Simulation summary

With HISS, we obtain for Ag7Ni (space group Fm-3m, #225) (remark: doubtful) a density of electronic states g(E) within roughly 0.4 eV on either side of the Fermi level of 0.228 states/eV per atom. With r2SCAN+rVV10, we obtain for a neutral vacant Se site (VSe) (site 3 of 3) in PtLa6Se5 (space group C2/m, #12) (cell size N_atoms = 36) a density of electronic states g(E) within roughly 0.4 eV on either side of the Fermi level of 0.660 states/eV per atom. Calculations on CrVTaC2 (space group R3m, #160) with PET-OMat-S (machine-learned potential) yield a bulk modulus K of 245 GPa. With LDA, we obtain for a substitutional Zn impurity at the Ti site (ZnTi) in Al2Ti (space group I41/amd, #141) (substituted fraction x = 1/8) (remark: doubtful: it includes the strain energy of another functional's geometry) a substitution energy of 1.76 eV. With r2SCAN, we obtain for a substitutional Al impurity at the Pt site (AlPt) in PtRu (space group P4/nmm, #129) (substituted fraction x = 1/16) a substitution energy of -1.68 eV. Calculations on a substitutional Pb impurity at the Bi site (PbBi) in NbBiMnO5 (space group P1, #1) (substituted fraction x = 1/4) with BEEF-vdW (remark: doubtful: it includes the strain energy of another functional's geometry) yield a substitution energy of -0.26 eV. Calculations on a neutral vacant Ni site (VNi) in NiPt2Cs2Se4 (space group Fmmm, #69) (relative to the pure elements, supercell of 36 atoms) with PBEsol yield a ΔEf of 1.47 eV. With HSE06, we obtain for a substitutional Fe impurity at the Zn site (FeZn) in ZnN6 (space group C2, #5) (substituted fraction x = 1/4) a theoretical HOMO-LUMO gap of 3.602 eV, a total magnetic moment per cell of 4 μB and a highest spin magnetic moment among all atomic sites of 3.443 μB. Calculations on a substitutional Ta impurity at the Re site (TaRe) (site 1 of 2) in MoRe3O12 (space group Pmmm, #47) (substituted fraction x = 1/6) with PBEsol yield a density of electronic states g(E) within roughly 0.4 eV on either side of the Fermi level of 0.168 states/eV per atom. With HISS, we obtain for AgYSSe(0001) (space group R-3m, #166) (film 10.9 angstroms in thickness) a theoretical direct gap Eg,dir of 2.987 eV. Calculations on ZnNbTi2(100) (space group I4/mmm, #139) (film 5.9 angstroms in thickness) with PBEsol yield a WF of 3.99 eV. Calculations on SnInAg (space group P2/m, #10) with PBEsol yield a volume of 22.4 Å³ per atom. Calculations on RuMnTa2(110) (space group P4/mmm, #123) (film 6.5 angstroms in thickness) with r2SCAN (remark: doubtful: it includes the strain energy of another functional's geometry) yield a γ_surf of 2.71 J/m^2. Calculations on a neutral vacant Pd site (VPd) in Pd2Rh5Ru (space group I4/mmm, #139) (relative to the pure elements, supercell of 32 atoms) with optPBE-vdW (remark: doubtful: it includes the strain energy of another functional's geometry) yield a ΔEf of 1.27 eV. Calculations on a neutral Au-on-In antisite (AuIn) (4-fold site) in Sn3Au3CuIn2 (space group P3m1, #156) (relative to the pure elements, supercell of 36 atoms) with HSE06 (remark: doubtful: it includes the strain energy of another functional's geometry) yield a ΔEf of 0.48 eV. Calculations on PdBa6N (space group C2/m, #12) with r2SCAN yield a ΔEf of -0.34 eV atom⁻¹. With r2SCAN, we obtain for a neutral Al-on-Pu antisite (AlPu) in MgCu2-type Al2Pu (24-atom supercell, Pu-rich conditions) a ΔEf of 2.12 eV. With r2SCAN, we obtain for a neutral vacant Ni site (VNi) in Sn2NiCa2 (space group C2/m, #12) (cell size N_atoms = 30) an average outward relaxation of the first-neighbor shell around the defect of 0.092 Å and a maximum displacement of a host atom from its unrelaxed position of 0.116 Å. Calculations on neutral interstitial Nb (Nb_i) in MoW2NbS8 (space group Pmm2, #25) (relative to the pure elements, supercell of 24 atoms) with optB88-vdW (remark: doubtful: it includes the strain energy of another functional's geometry) yield a ΔEf of 0.27 eV. Calculations on Al substituting for Ni in TiNiP (space group Pnma) (1 in 8) with r2SCAN yield a density of electronic states g(E) within roughly 0.4 eV on either side of the Fermi level of 0.574 states/eV per atom. With HSE06, we obtain for a neutral vacant Ga site (VGa) (site 1 of 4) in Al4Ga4P7As (space group R3m, #160) (relative to the pure elements, supercell of 48 atoms) (remark: doubtful: it includes the strain energy of another functional's geometry) a ΔEf of 5.43 eV. With HSE06, we obtain for Al4CoRh5 (space group P4/mmm, #123) a net spin moment of 0.30 μB/atom. Calculations on the (100) surface of ScRhCuSi2 (space group I-4m2) (5.7 Å film) with SOGGA yield a density of electronic states g(E) within roughly 0.2 eV on either side of the Fermi level of 0.818 states/eV per atom. Calculations on Al3CuMg3Ge2(10-10) (space group P-62m, #189) (film 5.8 angstroms in thickness) with HSE06 yield a density of electronic states g(E) within roughly 0.2 eV on either side of the Fermi level of 0.482 states/eV per atom.